| formula | symmetry | system | method | remark | result |
|---|---|---|---|---|---|
| WIrO6 | Fm-3m | Mo substituting for W, 1 in 4 | HSE06 | doubtful: the cells may be in different spin or electronic states, so their differences needn't come from the stated change | density of states within about 0.4 eV of the Fermi level 0.260 states/eV per atom |
| ordered Co2HfSi1.5Ge0.5 | Amm2 | - | optB88-vdW | - | density of states within about 0.4 eV of the Fermi level 0.590 states/eV per atom |
| Mn2B (dimanganese boride) | I4/mcm | Co-on-Mn substitution (CoMn), 1 in 16 | LDA | - | density of states within about 0.4 eV of the Fermi level 1.048 states/eV per atom; largest spin moment on one atom 0.004 μB |
| Ag2Al2La | I4/mmm | In-on-Ag substitution (InAg), 10% In | r²SCAN+D3(BJ)-ATM+SOC | - | density of states within about 0.4 eV of the Fermi level 0.515 states/eV per atom |
| CNS2Y4 | P2/m | - | r²SCAN+D3(BJ) | - | density of states within about 0.4 eV of the Fermi level 0.223 states/eV per atom |
| SbSiV | P4/nmm | neutral N interstitial (N_i), 24-atom cell | rSCAN | - | density of states within about 0.4 eV of the Fermi level 0.359 states/eV per atom |
| SnV2W3 | Cmmm | - | GGA-PBEsol | - | density of states within about 0.4 eV of the Fermi level 0.675 states/eV per atom; energy of mixing from V5Sn and W5Sn in the Cmmm structure 42.66 meV/atom |
| FeNi4Zn3 | P4/mmm | Pt-on-Ni substitution (PtNi) (next to 4 Ni and 8 Zn), 25% Pt | GGA-PBEsol | - | density of states within about 0.4 eV of the Fermi level 0.555 states/eV per atom; spin polarisation near the Fermi level -37.80 %; net spin moment of the cell 3.559 μB; largest spin moment on one atom 2.770 μB |
| IrTe2Zr6 | P31m | Ti-on-Zr substitution (TiZr) (14-fold site), 1 in 18 | HSE06 | - | density of states within about 0.4 eV of the Fermi level 0.491 states/eV per atom |
| Ge3Y5 | P6_3/mcm | - | mTASK | - | density of states within about 0.4 eV of the Fermi level 0.387 states/eV per atom |
| CN7Zr8 | P4/mmm | neutral O interstitial (O_i), 32-atom cell | r²SCAN | - | density of states within about 0.4 eV of the Fermi level 0.261 states/eV per atom |
| Al9NiPt5 | P3m1 | neutral Al vacancy (VAl) (site 1 of 9), 45-atom cell | vdW-DF-C09 | - | density of states within about 0.4 eV of the Fermi level 0.243 states/eV per atom |